DFT results

According to r2SCAN+U+rVV10, Fr6Co2O5 [Cm] has a mean Bader basin volume (Fr) of 37.4 Å³, a mean Bader basin volume (Co) of 16.4 Å³ and a mean Bader basin volume (O) of 17.6 Å³. According to r2SCAN meta-GGA, Nd$_{4}$GaSbS$_{9}$ [Aea2] has a mean Bader basin volume (Nd) of 18.9 Å³, a mean Bader basin volume (Ga) of 12.3 Å³, a mean Bader basin volume (Sb) of 22.8 Å³ and a mean Bader basin volume (S) of 27.4 Å³. According to r2SCAN+rVV10, K$_{2}$CeMgTe$_{4}$ [P2/m] has a mean Bader basin volume (K) of 22.4 Å³, a mean Bader basin volume (Ce) of 21.2 Å³, a mean Bader basin volume (Mg) of 7.2 Å³ and a mean Bader basin volume (Te) of 50.6 Å³. At the r2SCAN+rVV10 level, C10H24CdCl2N4S2 [P-1] shows a mean Bader basin volume (N) of 16.2 Å³, a mean Bader basin volume (H) of 5.7 Å³, a mean Bader basin volume (Cd) of 15.8 Å³, a mean Bader basin volume (C) of 9.1 Å³, a mean Bader basin volume (S) of 30.8 Å³ and a mean Bader basin volume (Cl) of 33.0 Å³.